crystal & symmetry & case & functional & result \\
\hline
VTaO3F4 & Pm, monoclinic & - & DFT (r2SCAN) & magnetic moment 0.0 μ_B/atom \\
HgAuSrNaAs2 & Pmma, orthorhombic & - & G0W0 from HSE06 with spin-orbit coupling & E_inv (G0W0, negative for inverted bands) -0.50 eV; G0W0 class margin 0.50 eV; lasting inversion energy E_inv at the G_0W_0 level -0.50 eV \\
Be2GeON2 & P63mc, hexagonal & - & DFT (r2SCAN) & ΔEf -1.4 eV/atom \\
chalcopyrite BeCN2(110) surface & - & - & DFT (r2SCAN) & ionization potential 6.4 eV \\
V2MnMg5O8 & I212121, orthorhombic & - & r2SCAN+U & volumetric mass density 4.34 g/cc; formation energy with respect to competing phases 31 meV per atom \\
Be3Mn2Hf & P6/mmm, hexagonal & double counting: fixed, bands: r2scan, kelvin: 600 & r2SCAN+DMFT at 600 K with a fixed double counting, paramagnetic & PM-state E_gap (DMFT) 0.0 eV; maximum persistent local magnetic moment along one axis in the paramagnetic state (DMFT) 0.95 μ_B; highest DMFT-calculated instantaneous local moment along the quantization axis 2.18 μ_B \\
SrSb2Te4 & Pnma, orthorhombic & - & r2SCAN+rVV10 & volumetric mass density 5.86 g/cc; formation energy with respect to competing phases 56 meV per atom; atomization energy per atom 3.13 eV/atom \\
Cs4SiTe4 & P-43n, cubic & - & hybrid DFT (HSE06) & theoretical electronic band gap 2.7 eV \\
CsRb2Na2SiP3 & Cmce & - & LAK & volumetric mass density 3.08 g/cc; formation energy with respect to competing phases 14 meV per atom \\
NaAgSiF6 & Pna21 & - & DFT (r2SCAN) & magnetic moment 0.0 μ_B/atom \\
Na4PbNiO3 & P4/mmm & - & DFT (r2SCAN) & volumetric mass density 5.05 g/cc; formation energy with respect to competing phases 185 meV per atom; atomization energy per atom 3.33 eV/atom; DOS at the Fermi level 0.14 per eV per atom \\
GaInO2 & P21/m, monoclinic & - & DFT (r2SCAN) & atomic volume 14 Å3/atom \\